{"compound": "Ag6BiO8", "space_group": "Fm-3m", "method": "r²SCAN+rVV10", "crystal density [g/cm3]": 6.53, "formation energy ΔEcp relative to the most competing phases [meV/atom]": 56, "E_coh per atom [eV atom⁻¹]": 3.29, "density of states at the Fermi level [per eV per atom]": 0.57}
{"compound": "CuV2O6", "space_group": "I-42d, tetragonal", "method": "HSE06", "calculated band gap Eg [eV]": 3.60}
{"compound": "CsGd3Cu2O6", "space_group": "R-3m, rhombohedral", "method": "r²SCAN+U+rVV10", "volume per atom [Å^3/atom]": 16.9}
{"compound": "Sr2Bi2O4Se", "space_group": "I4/mmm, tetragonal", "system": "(001) face", "method": "r²SCAN+rVV10", "electron work function [eV]": 2.74}
{"compound": "Li3Bi3Te2O12", "space_group": "Ia-3d", "method": "r²SCAN", "self-trapping energy EST for electrons [eV]": 1.24, "electron polaron level depth (E_CBM − ε_pol) [eV]": 2.81, "EST (electron localised on a metal or metalloid) [eV]": 1.24}
{"compound": "BaSrSiS4", "space_group": "Pnma, orthorhombic", "method": "r²SCAN", "crystal density [g/cm3]": 3.61, "formation energy ΔEcp relative to the most competing phases [meV/atom]": 27, "E_coh per atom [eV atom⁻¹]": 4.75}
{"compound": "TlInSb2", "space_group": "I-42d, tetragonal", "method": "r²SCAN+rVV10", "volume per atom [Å^3/atom]": 35.8}
{"compound": "Ca26ThC27Se9", "space_group": "P-6m2", "method": "B3LYP", "ΔHf [eV atom⁻¹]": -0.76}